Calculated properties

formula  symmetry  theory  cell volume per atom [A^3/atom]
Nb2Mn2Al  C2/m  PBEsol  14.0
AgAuIn3AsTe4  C2  r2SCAN+rVV10  32.3
Cs1 Cu1 Po1 Se1 Te2  P212121  r2SCAN+rVV10  33.6
LaAlAs2  P21/c  r2SCAN+rVV10  26.5
Mn1 O6 Os2  P42/mnm  HSE06  10.6
Fe6CoGe  R-3m  r2SCAN  11.8
B2 In3 Ti4  Pmmm  r2SCAN  15.8
RuAl2Si  P42/mnm  r2SCAN  16.7
Ag4 O5 Ru1  P-1  r2SCAN  13.7
Ni1 Sn1 Te3  P63/mmc  r2SCAN+rVV10  27.8
Ruddlesden-Popper dicalcium manganate  I41/acd  r2SCAN+U  11.5
Al1 B3 Fe10  Fm-3m  r2SCAN  10.8
Ba1 O5 Sb2 Zn1  P-1  r2SCAN  17.8
Al1 Cu1 P4 Sn2  I-4  r2SCAN+rVV10  21.8